DFT results

compound & space group & case & functional & remark & defect formation enthalpy ΔH$_f$ [eV] \\
\hline
Ca6Pd5Ag & Cmmm & neutral Ca-on-Pd antisite (site 3 of 3), 36-atom cell, from the pure elements & GAM & doubtful: it includes the strain energy of another functional's geometry & 2.71 \\